Computed values

## MoCuAl4 in R-3m
rMS-RPBEl results
DOS within ~0.2 eV of EF: 0.468 states/eV per atom

## CsIF6 (cesium hexafluoroiodate(V)) in R-3, +2% biaxial strain in the (10-10) plane, other dimensions held
LDA results
calculated lowest direct bandgap: 3.806 eV